We ran MACE-MPA-0 (machine-learned potential) on tungstic oxide (WO3) in Cmcm, #63 (under uniaxial strain of -3% in the [100] direction, other dimensions fixed) and found that its energy relative to the unstrained cell is 11.08 meV/atom and its uniaxial stress, positive in tension is -8.673 GPa. We ran DFT (PBE) on rhombohedral barium titanium oxide ([0001]–[11-20] shear strain: +1.5%) and found that its energy relative to the unstrained cell is 0.322 meV/atom and its shear stress is 0.502 GPa. We ran rigid-ion Morse (force field) on Ba3ZrTi2O9 in Cmm2, #35 (ε_biax = +0.8% in the (100) plane) (remark: doubtful) and found that its energy relative to the unstrained cell is 1.812 meV/atom and its mean in-plane stress, positive in tension is 2.677 GPa. We ran SevenNet-0 (machine-learned potential) on Pt8GeSi7 in Pm (-1.2% biaxial strain in the (001) plane) and found that its energy relative to the unstrained cell is 1.806 meV/atom and its mean in-plane stress, positive in tension is -1.471 GPa. We ran PET-OMat-S (machine-learned potential) on HfZr3Nb2N6 in P3m1, #156 (ε_biax = +0.5% in the (0001) plane) and found that its energy relative to the unstrained cell is 0.643 meV/atom and its mean in-plane stress, positive in tension is 1.730 GPa. We ran PET-OMat-S (machine-learned potential) on PdNi3Si4 in Pm, #6 (ε_biax = +3% in the (001) plane) and found that its energy relative to the unstrained cell is 14.63 meV/atom and its mean in-plane stress, positive in tension is 5.797 GPa. When HfTiCl8 in P2 (+3% uniaxial strain along [001]) is calculated with optB88-vdW, the energy relative to the unstrained cell is 1.213 meV/atom and the uniaxial stress, positive in tension is 0.467 GPa. We ran DFT (PBEsol) on SnSi3 in P-4m2, #115 ([001]–[100] shear strain: +2.4%) and found that its energy relative to the unstrained cell is 2.227 meV/atom and its shear stress is 1.325 GPa. We ran SevenNet-l3i5 (machine-learned potential) on Sr2HfSnO6 in I4/m, #87 (under uniaxial strain of -3% in the [110] direction, other dimensions fixed) and found that its energy relative to the unstrained cell is 10.97 meV/atom and its uniaxial stress, positive in tension is -8.704 GPa. When TlSe-type InGaSe2 in I4/mcm (-3% biaxial strain in the (100) plane) is calculated with r2SCAN meta-GGA, the energy relative to the unstrained cell is 11.30 meV/atom and the mean in-plane stress, positive in tension is -2.329 GPa. We ran PET-OMat-S (machine-learned potential) on SrCu2O2 in I41/amd, #141 ((001) biaxial strain, ε∥ = +3%, ε⊥ = 0) and found that its energy relative to the unstrained cell is 10.55 meV/atom and its mean in-plane stress, positive in tension is 3.520 GPa. We ran DFT (PBE) on GeSi3O8 in Immm, #71 (ε_biax = +0.75% in the (001) plane) and found that its energy relative to the unstrained cell is 2.190 meV/atom and its mean in-plane stress, positive in tension is 5.388 GPa.